Task: estimate the DD-PBE0 on HSE06 geometries result for Os on Ga's site in beta-Ga2O3 (space group C2/m) (charge +1, spin 1, on the Ga site with 6 O at a mean 2.00 Å, about Cs symmetry, nucleus: Ga with 4 O at 1.82 to 1.90 Å, 3.36 Å from the atom with the most spin) (remark: the isotropic part lacks core polarization).
Answer: Fermi contact term for ⁶⁹Ga 22.7 MHz and anisotropic part (A∥ − a$_{iso}$)/2 of the ⁶⁹Ga hyperfine interaction 1.79 MHz

Task: estimate the HSE06 result for Ag$_{\mathrm{Ga}}$ in GaN (charge 0, spin 1, about Cs symmetry, nucleus: Ga with 4 N at 1.94 to 1.95 Å, 1.94 Å from the atom with the most spin, mean of 2 alike, the higher in axial coupling's size of 2 such) (remark: the isotropic part lacks core polarization).
Answer: Fermi contact term for ⁶⁹Ga -30.0 MHz and anisotropic part (A∥ − a$_{iso}$)/2 of the ⁶⁹Ga hyperfine interaction 0.94 MHz

Task: estimate the r2SCAN on HSE06 geometries result for interstitial Co in zinc-blende GaAs (space group F-43m) (charge +1, spin 1, about Td symmetry, nucleus: Ga with 4 As at 2.45 to 2.47 Å, 4.71 Å from the atom with the most spin, mean of 12 alike) (remark: the isotropic part lacks core polarization; in a test radical the isotropic part was over 25% off the all-electron value).
Answer: Fermi contact term for ⁶⁹Ga 11.3 MHz and anisotropic part (A∥ − a$_{iso}$)/2 of the ⁶⁹Ga hyperfine interaction 0.94 MHz